Simulation summary

Formula & Case & Functional & Remark & Net p spin on the atom (in its PAW sphere) [electrons] \\
\hline
alpha-quartz SiO2 & complex formed by substitutional boron on the silicon site and substitutional carbon on the oxygen site (B(Si)–C(O)), charge 0, spin 1/2, about C1 symmetry, nucleus: O with 1 B at 1.35 Å and 1 Si at 1.61 Å, 2.46 Å from the atom with the most spin & HSE06 hybrid DFT & - & 0.010 \\
baddeleyite-type HfO2 & interstitial molybdenum atom (Mo(i)), charge -3, spin 1/2, about C1 symmetry, nucleus: O with 4 Hf at 2.17 to 2.28 Å and 1 Mo at 2.23 Å, 2.23 Å from the atom with the most spin & HSE06 hybrid DFT & this charge is never the stable one & 0.015 \\